Q: What does r2SCAN+U give for Ni4TiGeO8 in F-43m?
A: The site magnetic moment (max.) is 1.69 μ_B, the magnetisation μ0M is 0.00 T and the E(lowest non-FM order) − E(FM) is -2 meV per magnetic atom.

Task: estimate the r2SCAN+rVV10 result for the (0001) surface of MoSeS in P-3m1 (remark: about 0.7 eV less on a face of like energy).
Answer: electron affinity (semilocal DFT) 4.74 eV and ionization energy (IE) calculated with a semilocal XC functional 5.59 eV